First-principles data

HSE06 on r²SCAN+rVV10 geometries predicts that Si-doped monoclinic ZrO2 (P21/c) with 6.25% of cation sites substituted (in-plane lattice fixed to the polar phase's (001) plane at -1% biaxial strain, most stable orientation of this phase, one Zr30Si2O64 special quasirandom structure) (remark: not checked against measurements; the monoclinic phase is strongly distorted) has a calculated bandgap (counting any defect levels) of 5.5 eV.

HSE06 on r²SCAN+rVV10 geometries gives magnesium- and zirconium-codoped wurtzite AlN, with 8.33% and 8.33% of cation sites occupied, respectively (stress-free, single Al40Mg4Zr4N48 special quasirandom structure, collective polarization reversal through the hexagonal-BN-like intermediate) a calculated bandgap (at the transition state) of 3.0 eV.